Computed values

Formula; Case; Functional; Remark; Minimum bond distance r_min(B–F) [Å]; d_max(B–F) [Å]; B–O bond length to the surface [Å]; Height relative to the topmost heavy atom of the surface before adsorption [Å]
amorphous HfO2 with 6.7 F atoms/nm²; B atom (bonded to 3 F, and to O of the surface) of intact adsorbed BF3, θ = 0.84 nm⁻²; r²SCAN+rVV10; "one small patch, and a learned potential made the glass; the surface is metastable, as it has a lower form"; 1.33; 1.48; 1.46; -1.3